First-principles data

Within r2SCAN+rVV10, Rb2BaHg2Se4 in C2/m is found to have a ΔHf of -1.15 eV atom⁻¹.
Within r²SCAN, Pu2MgGe2 in P4/mbm is found to have a cell volume per atom of 23.2 Å3/atom.
TaCoIrPt in Pmmm was studied in r²SCAN, where its electric field gradient (EFG) Vzz at tantalum nuclei equals -5.45 ×10²¹ V/m², its EFG asymmetry (Ta) equals 0.86, its Ta quadrupolar coupling constant CQ (absolute value) equals 418 MHz, its highest nuclear quadrupole resonance frequency of tantalum equals 82.4 MHz, its electric field gradient (EFG) Vzz at cobalt nuclei equals -2.00 ×10²¹ V/m² and its EFG asymmetry (Co) equals 0.80.
Within r²SCAN, La4Bi2O9 in P1 is found to have a shear modulus G of 24.0 GPa, a Young's modulus of 63.2 GPa, a Poisson's coefficient ν of 0.32, a theoretical density of 6.22 g/cm3, a bulk modulus (K) of 54.9 GPa and a universal elastic anisotropy (AU) of 1.3.
Y3IrAl3Sn2 in P-62m was studied in r²SCAN, where its CIE 1976 lightness equals 75, its CIELAB red-green coordinate a* equals 2, its yellowness (b*) equals -1 and its C* (CIELAB color) equals 2.
Within r²SCAN, Y3HfNi8 in R3m is found to have a shear modulus G of 60.4 GPa, a Young's modulus of 159 GPa, a Poisson's coefficient ν of 0.31, a theoretical density of 8.65 g/cm3, a bulk modulus (K) of 142 GPa and a universal elastic anisotropy (AU) of 0.19.
Within r²SCAN, Y3AgAl3Si2 in P-62m is found to have an Al quadrupolar coupling constant CQ (absolute value) of 2.67 MHz, a highest nuclear quadrupole resonance frequency of aluminum of 0.734 MHz, an electric field gradient (EFG) Vzz at silicon nuclei of -3.58 ×10²¹ V/m² and an EFG asymmetry (Si) of 0.00.
Within r2SCAN+U, Ba2CuO2F2 in I4/mmm is found to have a Bader volume averaged over Ba sites of 22.9 Å^3, a Bader volume averaged over Cu sites of 14.5 Å^3, a Bader volume averaged over O sites of 13.6 Å^3 and a Bader volume averaged over F sites of 15.3 Å^3.
Within r²SCAN, Y2Rh3Ge in R-3m is found to have a Bader volume averaged over Y sites of 14.8 Å^3, a Bader volume averaged over Rh sites of 20.1 Å^3 and a Bader volume averaged over Ge sites of 16.1 Å^3.
ZrPtAl5 in P4/mmm was studied in r²SCAN (remark: metallic, and in good metals electrons carry most of the heat), where its bulk/shear modulus ratio equals 1.80, its longitudinal elastic wave velocity (vl) equals 6.06 km s⁻¹, its transverse sound velocity equals 3.42 km s⁻¹, its vm equals 3.81 km s⁻¹, its θ_Debye equals 439 K and its amorphous limit of the lattice thermal conductivity equals 1.1 W/m-K.
NaAgCl3 in R-3c was studied in r²SCAN, where its Drude plasma frequency equals 2.78 eV, its rms Fermi velocity ⟨v_F²⟩^(1/2) equals 4.57 ×10⁵ m/s, its product of resistivity and mean free path equals 30.2 ×10⁻¹⁶ Ω m², its lowest free-carrier plasma energy equals 2.70 eV, its max. plasma freq. equals 2.92 eV and its ρλ product along the best axis equals 27.9 ×10⁻¹⁶ Ω m².
Within r2SCAN+rVV10 shifted to the HSE06 gap, C10H14O5 in P-1 is found to have a refractive index in the long-wavelength limit of 1.64, an ε_inf of 2.70, a n at 589 nm of 1.67, a Δn (long-wavelength limit) of 0.292, a birefringence Δn at 589 nm of 0.323 and an Abbe coefficient of 34.